Si6P3H11 in P1 | hybrid DFT (HSE06) | computed minimum direct band gap: 4.39 eV
MgCu2O4 in I41/amd | DFT (r2SCAN) | computed bandgap: 0.78 eV
Li2BrCl in I-42d | r²SCAN+rVV10 | computed minimum direct band gap: 5.91 eV
Ba2CO4 in Pnma | DFT (r2SCAN) | formation energy per atom: -2.49 eV/atom
SnTlS2 in R-3 | DFT (r2SCAN) | average volume per atom: 25.1 Å³/atom
CuSiO3 in Pmma | vdW-DF3-opt2 | mean Li half-cell voltage on discharge to 1.5 V: 2.99 V | specific capacity Q for Li at potentials ≥ 1.5 V: 384 mAh/g | capacity fraction attributable to Cu if fully reduced: 100 %
Bi2Pt2Li3Na in R3m | DFT (r2SCAN) | net spin moment: 0.00 μB/atom
Ni2CuRbS4 in Cmmm | DFT (r2SCAN) | formation energy per atom: -0.61 eV/atom